Simulation summary

1. Rb2TlSb2 in C2/m, monoclinic: r²SCAN+rVV10 electric field gradient V_zz at Tl -16.0 ×10²¹ V/m², electric field gradient asymmetry η at the thallium nucleus 0.80
2. PdGa2Al8 in C2/m, monoclinic: DFT-r2SCAN electric field gradient V_zz at Ga -1.60 ×10²¹ V/m², electric field gradient asymmetry η at the gallium nucleus 0.44, abs(C_Q) for Ga 6.62 MHz, highest NQR transition frequency for Ga 3.41 MHz